| formula | space group | case | functional | remark | result |
|---|---|---|---|---|---|
| K3P | P63/mmc | P vacancy | a hydrogen-like model (on r2SCAN+rVV10's band mass) | a hydrogen-like estimate | donor transition level below the conduction band minimum 0.02 eV |
| K2BeP2 | Cmc21 | P vacancy | r2SCAN+rVV10, against HSE06's band edges | - | donor transition level below the conduction band minimum 1.63 eV; acceptor ionisation energy (E_A − E_V) 1.55 eV; deepest defect level measured from the nearest band edge 0.54 eV |